Formula	Case	Theory	Remark	Result
α-cristobalite SiO2(101) with 4.9 single silanols per nm²	C atom (in C12H30HfN3; bonded to 3 H and C; one of 6 alike) of the adsorbed product of the step O-H* + Hf(NEt2)4 → O-Hf(NEt2)3* + HNEt2, coverage 0.61 per nm²	r2SCAN ΔSCF on r2SCAN+rVV10 geometries	not checked against measurements; the product may have lower forms	core-level C 1s binding-energy shift (relative to C bonded to 3 H and C in gaseous Hf(NEt2)4) -0.15 eV; initial-state part of the C 1s shift (relative to C bonded to 3 H and C in gaseous Hf(NEt2)4) 0.43 eV; final-state (screening) part of the C 1s shift (relative to C bonded to 3 H and C in gaseous Hf(NEt2)4) -0.58 eV
Ru(0001) with 1 ML of H in fcc sites	C atom (in C6H19N2Si, which has no bond to the surface; bonded to 3 H and Si; C-Si 1.84 Å) of reacted SiMe2(NMe2)2 (turned into C6H19N2Si (with H from the slab, with no bond to the surface)), adsorbate coverage of 0.99 per nm²	r2SCAN ΔSCF on r2SCAN+rVV10 geometries	not checked against measurements; other products may be lower; the hole is probably overscreened in this small cell; a charge-transfer final state, so the main line may lie higher	C 1s XPS chemical shift vs. C bonded to 3 H and Si in BDMADMS vapor with the adsorbate-free surface's work function added 1.08 eV; final-state (screening) part of the C 1s shift (relative to C bonded to 3 H and Si in gaseous SiMe2(NMe2)2, after adding the adsorbate-free surface's work function) -1.38 eV
bare Si(100) in the p(2×2) buckled-dimer reconstruction	C atom (bonded to 2 H, C and Ga; C-C 1.52 Å, C-Ga 2.04 Å) of intact adsorbed GaEt3, adsorbate coverage of 0.85 per nm²	PBEsol ΔSCF on r2SCAN+rVV10 geometries	not checked against measurements; at best metastable, as a reacted form is lower	core-level C 1s binding-energy shift (relative to C bonded to 2 H, C and Ga in gaseous GaEt3) -1.41 eV
clean α-Al₂O₃(0001) surface	C atom (bonded to 3 C and Ru; one of 2 alike) of intact adsorbed Ru(EtCp)2, adsorbate coverage of 0.73 per nm²	r2SCAN ΔSCF on r2SCAN+rVV10 geometries	not checked against measurements	core-level C 1s binding-energy shift (relative to C bonded to 3 C and Ru in gaseous Ru(EtCp)2) 0.40 eV; initial-state part of the C 1s shift (relative to C bonded to 3 C and Ru in gaseous Ru(EtCp)2) 1.13 eV; final-state (screening) part of the C 1s shift (relative to C bonded to 3 C and Ru in gaseous Ru(EtCp)2) -0.73 eV
aminated monoclinic HfO2(001), with 3.8 bridging NH2 and 3.8 bridging OH per nm²	C atom (in C3H9Si; bonded to 3 H and Si; one of 3 alike) of reacted SiMe3Cl (split into C3H9Si (on N) and Cl (on Hf)), coverage 0.95 per nm²	PBEsol ΔSCF on r2SCAN+rVV10 geometries	not checked against measurements; the surface is metastable, as it has a lower form; other products may be lower	C 1s binding energy minus that of C bonded to 3 H and one Si in Si(CH3)3Cl gas -1.11 eV
clean amorphous InGaZnO₄	C atom (bonded to 3 H and Si; one of 3 alike) of intact adsorbed SiMe3(NMe2), adsorbate coverage of 0.86 per nm²	HSE06 ΔSCF on r2SCAN+rVV10 geometries	not checked against measurements; one small patch, and a learned potential made the glass	binding-energy offset of the C 1s XPS peak from that of C bonded to 3 H and one Si in gas-phase N-(trimethylsilyl)dimethylamine 0.37 eV
bare C54-TiSi2(001)	C atom (bonded to H, C and N) of intact adsorbed pyridine, coverage 0.64 per nm²	r2SCAN ΔSCF on r2SCAN+rVV10 geometries	not checked against measurements; the thin slab distorts; the surface is metastable, as it has a lower form	core-level C 1s binding-energy shift (relative to C bonded to H, N and C in gaseous pyridine, after adding the adsorbate-free surface's work function) -2.75 eV; initial-state part of the C 1s shift (relative to C bonded to H, N and C in gaseous pyridine, after adding the adsorbate-free surface's work function) 0.63 eV; final-state (screening) part of the C 1s shift (relative to C bonded to H, N and C in gaseous pyridine, after adding the adsorbate-free surface's work function) -3.38 eV
amorphous Si3N4 with 4.3 NH2 and 4.3 NH per nm²	C atom (bonded to H, O and 2 C) of intact adsorbed AlMe2(OiPr), coverage 0.86 per nm²	r2SCAN ΔSCF on r2SCAN+rVV10 geometries	not checked against measurements; one small patch, and a learned potential made the glass; the surface is metastable, as it has a lower form	shift in carbon 1s binding energy from that of carbon bonded to H, O and 2 C in an isolated AlMe2(OiPr) molecule -1.72 eV; initial-state part of the C 1s shift (relative to C bonded to H, O and 2 C in gaseous AlMe2(OiPr)) -0.78 eV; final-state (screening) part of the C 1s shift (relative to C bonded to H, O and 2 C in gaseous AlMe2(OiPr)) -0.94 eV
0.5 ML O(3-fold hollow)/Mo(110)-(2×1)	C atom (in CO; bonded to O, and to 2 Mo of the surface) of reacted Mo(CO)6 (split into C5MoO5 (on Mo and O) and CO (on Mo)), adsorbate coverage of 0.89 per nm²	RPBE ΔSCF on r2SCAN+rVV10 geometries	not checked against measurements; other products may be lower	chemical shift ΔEb of the C 1s photoelectron line after adding the work function of the surface without adsorbates, taking C attached to O and Mo in gas-phase Mo hexacarbonyl as zero -3.06 eV
pristine RuAl(110)	C atom (in CO; bonded to O, and to 2 Ru and Al of the surface) of reacted Cr(CO)6 (split into C5CrO5 (on Al and Ru) and CO (on Al and Ru)), adsorbate coverage of 1.00 per nm²	RPBE ΔSCF on r2SCAN+rVV10 geometries	not checked against measurements; other products may be lower	XPS chemical shift of C 1s vs. C bonded to O and Cr in the free Cr(CO)₆ molecule, corrected by adding the adsorbate-free surface's work function -3.24 eV
clean NiSi(010) (Pnma setting, b the shortest axis)	C atom (bonded to H and 2 C; one of 4 alike) of intact adsorbed benzotriazole, adsorbate coverage of 0.89 per nm²	RPBE ΔSCF on r2SCAN+rVV10 geometries	not checked against measurements; the thin slab distorts; the surface is metastable, as it has a lower form	core-level C 1s binding-energy shift (relative to C bonded to H and 2 C in gaseous benzotriazole, 1.38 and 1.41 Å from its heavy neighbours, after adding the adsorbate-free surface's work function) -1.35 eV
Ir(111), with a quarter layer of O in fcc hollows (2×2)	C atom (in C5MoO5; bonded to O and Mo; C-O 1.14 Å, C-Mo 2.00 Å; one of 2 alike) of reacted Mo(CO)6 (split into C5MoO5 (on Ir and O) and CO (on Ir)), coverage 0.98 per nm²	PBEsol ΔSCF on r2SCAN+rVV10 geometries	not checked against measurements; other products may be lower	chemical shift ΔEb of the C 1s photoelectron line after adding the work function of the surface without adsorbates, taking C attached to O and Mo in gas-phase Mo hexacarbonyl as zero -1.92 eV